Simulation summary

compound & space group & case & functional & result & measured \\
\hline
orthorhombic SnMnAg₂S₄ & Pmn2₁ & - & r²SCAN & density 4.55 g/cm³; energy relative to competing phases 5 meV per atom; E_coh per atom 3.53 eV/atom & density 4.574 g/cm³ (agmantinite, orthorhombic, natural mineral, from X-ray cell) \\
cubic SnZrPt₂ & Fm3̄m & - & r²SCAN & density 13.63 g/cm³; energy relative to competing phases 239 meV per atom; E_coh per atom 5.89 eV/atom; D(EF) 0.48 per eV per atom & - \\
orthorhombic ZrHf₂N₄ & Pnma & - & r2SCAN+rVV10 & density 10.40 g/cm³; energy relative to competing phases 51 meV per atom; E_coh per atom 7.39 eV/atom & - \\
hexagonal MoAs & P6̄m2 & - & r²SCAN & density 8.79 g/cm³; energy relative to competing phases 38 meV per atom; E_coh per atom 4.52 eV/atom; D(EF) 0.42 per eV per atom & - \\
monoclinic Au₃HgI₃ & C2/m & - & r2SCAN+rVV10 & density 8.83 g/cm³; energy relative to competing phases 179 meV per atom; E_coh per atom 2.34 eV/atom & - \\
orthorhombic AlMg₁₄CuO₁₆ & Pmmm & - & HSE & density 3.84 g/cm³; energy relative to competing phases 50 meV per atom & - \\
monoclinic wolframite-type WCuO₄ & - & - & r2SCAN+U & density 7.90 g/cm³; energy relative to competing phases 11 meV per atom & WCuO4 (P-1): density 7.5 g/cm³ (298 K) \\
LaMnSbO6 & Pna21 & - & r²SCAN & density 6.26 g/cm³; energy relative to competing phases 65 meV per atom; E_coh per atom 5.34 eV/atom & - \\
Sc2Ni2Zn & P4/m & - & r²SCAN & density 5.75 g/cm³; energy relative to competing phases 62 meV per atom; E_coh per atom 4.20 eV/atom; D(EF) 0.65 per eV per atom & - \\
C15 CaPt2 & Fd-3m & - & r²SCAN & density 12.76 g/cm³; energy relative to competing phases -99 meV per atom; E_coh per atom 5.51 eV/atom; D(EF) 0.68 per eV per atom & - \\
hexagonal InTi₂ & P6₃/mmc & non-spin-polarized & r²SCAN & density 6.34 g/cm³; E_coh per atom 4.10 eV/atom; D(EF) 1.226 per eV per atom & - \\
rhombohedral In₅Te₆ & R3̄m & - & r2SCAN+rVV10 & density 6.63 g/cm³; energy relative to competing phases 29 meV per atom; E_coh per atom 2.97 eV/atom; D(EF) 0.34 per eV per atom & - \\
orthorhombic Ga₂Pd₂Ca₃ & Pbcm & - & GGA-PBEsol & density 5.09 g/cm³; energy relative to competing phases -23 meV per atom; D(EF) 0.46 per eV per atom & - \\
Ti3GeO8 & Amm2 & - & r²SCAN & density 4.69 g/cm³; energy relative to competing phases 32 meV per atom; E_coh per atom 6.31 eV/atom & - \\
tetragonal Ni₂Mn & I4₁/amd & - & r²SCAN & density 8.29 g/cm³; energy relative to competing phases 40 meV per atom; E_coh per atom 4.37 eV/atom; D(EF) 0.51 per eV per atom & - \\
monoclinic NpCuSe₂ & P2₁/c & - & r²SCAN & density 8.55 g/cm³; energy relative to competing phases -5 meV per atom; E_coh per atom 4.62 eV/atom & - \\
MnFeGe2 & P21 & - & r²SCAN & density 7.81 g/cm³; energy relative to competing phases 135 meV per atom; E_coh per atom 3.90 eV/atom; D(EF) 0.46 per eV per atom & - \\
Zr3Al2O & P4132 & - & r²SCAN & density 5.71 g/cm³; energy relative to competing phases 4 meV per atom; E_coh per atom 5.84 eV/atom; D(EF) 0.30 per eV per atom & - \\
Bi2Sn3Te6 & R-3m & - & r2SCAN+rVV10 & density 7.00 g/cm³; energy relative to competing phases 3 meV per atom; E_coh per atom 3.05 eV/atom & - \\
orthorhombic ZrAgKTe₃ & Cmcm & - & r2SCAN+rVV10 & density 5.73 g/cm³; energy relative to competing phases 35 meV per atom; E_coh per atom 3.84 eV/atom & - \\
cubic GaTi₆Sb & Pm3̄ & - & r²SCAN & density 5.83 g/cm³; energy relative to competing phases 18 meV per atom; E_coh per atom 4.56 eV/atom; D(EF) 0.97 per eV per atom & - \\
trigonal SnAl₂Ga₃La₃O₁₄ & P321 & - & r²SCAN & density 5.62 g/cm³; energy relative to competing phases 17 meV per atom; E_coh per atom 5.98 eV/atom & - \\
rhombohedral Ge₃Te₄ & R3m & - & rev-vdW-DF2 & density 5.84 g/cm³; energy relative to competing phases 82 meV per atom; D(EF) 0.53 per eV per atom & - \\
orthorhombic Fe₄MnSi₃ & Amm2 & - & r²SCAN & density 6.49 g/cm³; energy relative to competing phases 15 meV per atom; E_coh per atom 4.76 eV/atom; D(EF) 0.60 per eV per atom & - \\